Computed values

At the r2SCAN+rVV10 level, Y2Au2SnGe (P3m1) (1 + 1 superlattice) (remark: doubtful) shows a density of states within about 0.4 eV of the Fermi level of 0.145 states/eV per atom. At the GGA-PBE level, BiLiO3 (R-3c) shows an electron effective mass of 0.53 m_e. At the SevenNet-0 (machine-learned potential) level, Fe2Rh2N (P4/mmm) shows an elastic constant C44 of 25.07 GPa, a highest zone-centre vibration of the computed cell of 375.1 cm⁻¹, a Poisson's ratio (Hill average) of 0.398, a longitudinal speed of sound in a polycrystal of 5.956 km/s, a transverse speed of sound in a polycrystal of 2.456 km/s and an elastic Debye temperature of 361.7 K. According to GGA-PBE, ZrHfCN (P3m1) (1 + 1 superlattice) has a formation energy of -1.2 eV/atom.